DFT results

r²SCAN gives a Zn atom (bonded to 4 O; 3.55 Å from the defect) at an O vacancy (charge +2; the missing O was bonded to 3 In and 1 Ga; nearest metals In at 2.2 Å, Ga at 2.2 Å, In at 2.4 Å, In at 2.9 Å and Zn at 3.5 Å) in InGaZnO4 in the amorphous phase (remark: such values missed their lab check; a learned potential made the glass) a nuclear quadrupole coupling constant C_Q of ⁶⁷Zn of 17.3 MHz and an EFG asymmetry parameter η of 0.72.